| Compound | Case | Method | Remark | Result |
|---|---|---|---|---|
| a-InGaZnO4 (6.9 OH/nm²) | reaction O-H* + Ru(EtCp)2 → O-Ru(EtCp)* + EtCpH (Ru(EtCp)2 = bis(ethylcyclopentadienyl)ruthenium) at a full inhibitor layer of (dimethylamino)trimethylsilane (bound by SiMe3(NMe2) + H* → SiC3H9* + C2H7N; 3.4 per nm²), less one molecule per cell,, 1.16 nm² supercell | rev-vdW-DF2//r²SCAN+rVV10 | not checked against measurements; one patch of a glass that a learned potential made; the slab has a lower form | apparent barrier (transition state vs. separated reactants) 3.53 eV; activation barrier relative to the adsorbed state 4.21 eV; inhibitor-induced shift in transition-state energy (inhibited minus uninhibited surface, each at its best site) 2.82 eV; energy change of reaction from isolated reactants to adsorbed products 2.25 eV; ΔE_r for non-interacting reactants going to non-interacting products 2.41 eV |
| adsorbed zirconium atom on the Si/Zr-terminated (001) facet of ZrSi2 in the C49 structure | ideal bulk termination | r²SCAN + transition-state theory with r²SCAN vibrations | this method missed its lab check on pure metals' adatoms; its lowest form is Zr on Si's site plus Si adatom; a lower path may exist; uses lower magnetic states in which it wasn't relaxed; this ideal face wouldn't be stable in equilibrium | base-10 logarithm of the defect diffusion coefficient (cm²/s) across [100] at 300 °C -30.2; log10 of the surface diffusion coefficient for mass transport times layer thickness, δD_s in cm³/s, at 100 °C across [100] for the stoichiometric crystal -79.4; log10 of the surface diffusion coefficient for mass transport times layer thickness, δD_s in cm³/s, at 300 °C across [100] for the stoichiometric crystal -54.5; log10 of the surface diffusion coefficient for mass transport times layer thickness, δD_s in cm³/s, at 400 °C across [100] for the stoichiometric crystal -47.6 |
| gas-phase dissociative electron attachment e⁻ + GeCl2(NCMe) → GeCl(NCMe)⁻ (as loosely held pieces) + Cl | NCMe: acetonitrile | PBE0-D3(BJ)//ωB97X-D3(BJ) | not checked against measurements | thermochemical onset at 0 K 2.71 eV |
| gaseous WH4⁻ | anion of: tungsten tetrahydride | ωB97M-V//ωB97X-D3(BJ) | - | multiplicity of the most stable spin state 4 |